DFT results

* Pt3Co7 (No. 38): DFT-PBEsol density of electronic states g(E) within roughly 0.2 eV on either side of the Fermi level 1.111 states/eV per atom, spin polarization near the Fermi level -61.33 %, largest atomic spin magnetic moment 1.709 μ_B
* lead nickelate (PbNiO3) (No. 221): DFT-PBEsol Voigt-Reuss-Hill Poisson ratio ν_VRH 0.304, v_L (polycrystal) 5.490 km/s, polycrystalline shear wave velocity 2.911 km/s, θ_D from the mean sound velocity 438.9 K
* MgV2S4 (Imm2), at 4 GPa: DFT (r2SCAN) unit-cell edge length a 3.205 angstrom, b-axis lattice constant 12.88 angstrom, c lattice constant 5.471 angstrom, mass per unit volume 3.743 g/cm3, average distance from each atom to its closest neighbor 2.359 angstrom, average nearest-neighbor distance at the 6-coordinate V site 2.349 angstrom
* FeNb2S6 (No. 9): DFT (LDA) (remark: doubtful: it includes the strain energy of another functional's geometry) formation energy from the elements -1.0 eV per atom
* InAl3P2Sb2 (Cmm2): DFT-PBEsol polycrystalline shear wave velocity 2.814 km/s, θ_D from the mean sound velocity 316.4 K
* W2Ru3Ni (Cm), +1.2% biaxial strain in the (100) plane: hybrid DFT (HSE06) atomic volume 14 A^3/atom
* ZrSnSSe3, ultrathin sheet, +2% uniaxial strain in its plane, at right angles to a shortest lattice vector, other dimensions held: hybrid DFT (HSE06) (remark: doubtful) IP 6.5 eV
* TaSSe, ultrathin sheet, +3% uniaxial strain along a shortest lattice vector: DFT (LDA) lowest zone-center optical phonon frequency (negative if imaginary) 154.4 1/cm